DFT results

Compound	Symmetry	Method	Result
monoclinic Zn4SSeTe2	Pm	PBEsol	calculated density 5.385 g/cm3; average distance from each atom to its closest neighbor 2.437 Å; cell length a 6.707 Å; b-axis lattice constant 4.090 Å; c 7.057 Å; conventional unit cell angle β 90.07 °
InAlGaSbAs$_{2}$	#5	r²SCAN	calculated density 5.020 g/cm3; average distance from each atom to its closest neighbor 2.541 Å; cell length a 5.963 Å; b-axis lattice constant 17.97 Å; c 5.965 Å; conventional unit cell angle β 90.34 °
rubidium ozonide	#140	PBE	calculated density 2.772 g/cm3; average distance from each atom to its closest neighbor 1.792 Å; cell length a 9.145 Å; c 7.649 Å; mean bond length at the Rb site for 8-fold coordination 3.052 Å
Co$_{4}$NiPt$_{3}$B$_{4}$	#38	PBEsol	calculated density 12.84 g/cm3; average distance from each atom to its closest neighbor 2.118 Å; cell length a 4.562 Å; b-axis lattice constant 7.204 Å; c 7.262 Å; mean bond length at the Ni site for 15-fold coordination 2.547 Å
Hf3ZrC2Si2	Pm	r²SCAN	calculated density 10.29 g/cm3; average distance from each atom to its closest neighbor 2.352 Å; cell length a 5.011 Å; b-axis lattice constant 3.403 Å; c 6.691 Å; conventional unit cell angle β 90.13 °
CsRbMg$_{2}$Cl$_{6}$	#187	PBE	calculated density 2.723 g/cm3; average distance from each atom to its closest neighbor 2.750 Å; cell length a 7.348 Å; c 6.255 Å; mean bond length at the Cs site for 12-fold coordination 3.771 Å; mean bond length at the Rb site for 12-fold coordination 3.769 Å
In$_{3}$Al$_{3}$P$_{3}$Sb$_{2}$As	#25	PBE	calculated density 4.332 g/cm3; average distance from each atom to its closest neighbor 2.525 Å; cell length a 4.203 Å; b-axis lattice constant 12.91 Å; c 5.909 Å; mean bond length at the As site for 4-fold coordination 2.653 Å
InB$_{2}$Al$_{3}$N$_{6}$	#1	PBE	calculated density 4.069 g/cm3; average distance from each atom to its closest neighbor 1.687 Å; cell length a 3.216 Å; b-axis lattice constant 4.737 Å; c 8.176 Å; mean bond length at the B site for 4-fold coordination 1.777 Å
Bi$_{3}$AsAl$_{4}$O$_{12}$	#160	PBE	calculated density 7.163 g/cm3; average distance from each atom to its closest neighbor 1.920 Å; cell length a 10.84 Å; c 6.849 Å; mean bond length at the Bi site for 3-fold coordination 2.268 Å; mean bond length at the As site for 3-fold coordination 1.874 Å
Co$_{3}$Ge$_{2}$SeS	#160	PBEsol	calculated density 7.510 g/cm3; average distance from each atom to its closest neighbor 2.255 Å; cell length a 5.121 Å; c 12.65 Å; mean bond length at the Se site for 3-fold coordination 2.245 Å; mean bond length at the S site for 3-fold coordination 2.111 Å
Hf$_{2}$SeS$_{3}$	#8	PBE+D3(BJ)	calculated density 6.610 g/cm3; average distance from each atom to its closest neighbor 2.558 Å; cell length a 13.29 Å; b-axis lattice constant 3.634 Å; c 6.286 Å; conventional unit cell angle β 118.2 °
SnSiO$_{4}$	#20	r²SCAN	calculated density 3.629 g/cm3; average distance from each atom to its closest neighbor 1.679 Å; cell length a 7.207 Å; b-axis lattice constant 7.220 Å; c 7.415 Å; mean bond length at the Sn site for 4-fold coordination 1.940 Å